Calculated properties

Formula	Symmetry	Theory	Formation energy [eV per atom]
SbS2	C2/m	PET-OMat-S+D3(BJ) (machine-learned potential)	-0.34